Within DFT (r2SCAN), rhombohedral Ga₂SnTe₃ (space group R3m, no. 160) is found to have a net spin moment of 0.00 μ_B/atom.

Within DFT (r2SCAN), spinel Y₂ZnS₄ is found to have a net spin moment of 0.00 μ_B/atom.

Within r2SCAN+rVV10, rhombohedral Rb₄HgAs₂ (space group R3̄m, no. 166) is found to have a net spin moment of 0.00 μ_B/atom.

cubic Ta₃Sn (space group Pm3̄n, no. 223) was studied in DFT (r2SCAN), where its net spin moment equals 0.00 μ_B/atom.

Within DFT (PBE), tetragonal La₃MnON₄ (space group I4/mcm, no. 140) is found to have a net spin moment of 0.00 μ_B/atom.

Within r2SCAN+U, NiCoPt2O6 (space group R3) is found to have a net spin moment of 0.10 μ_B/atom.

inverse spinel magnesium thioindate (space group Imma, no. 74) was studied in r2SCAN+rVV10, where its net spin moment equals 0.00 μ_B/atom.

orthorhombic Dy₃TiBi₅ (space group Pbcm, no. 57) was studied in r2SCAN+rVV10 (remark: 4f moments left out), where its net spin moment equals 0.00 μ_B/atom.

hexagonal TmAuIn (space group P6̄2m, no. 189) was studied in DFT (r2SCAN) (remark: 4f moments left out), where its net spin moment equals 0.00 μ_B/atom.

Within r2SCAN+rVV10, orthorhombic CsFeSnS₃ (space group Fmm2, no. 42) is found to have a net spin moment of 0.00 μ_B/atom.

monoclinic MgBe₂Se₃ (space group Cc, no. 9) was studied in DFT (r2SCAN), where its net spin moment equals 0.00 μ_B/atom.

Within DFT (r2SCAN), triclinic NaMoSe₂ (space group P1̄, no. 2) is found to have a net spin moment of 0.00 μ_B/atom.

orthorhombic YBiBr₆ (space group Fdd2, no. 43) was studied in DFT (PBE), where its net spin moment equals 0.00 μ_B/atom.

Within DFT (PBE), 1T-vanadous chloride is found to have a net spin moment of 0.00 μ_B/atom.

cubic RaLu₂O₄ (space group Fd3̄m, no. 227) was studied in r2SCAN+rVV10, where its net spin moment equals 0.00 μ_B/atom.

Within DFT (r2SCAN), monoclinic Na₂(BF₄)F (space group P2/c, no. 13) is found to have a net spin moment of 0.00 μ_B/atom.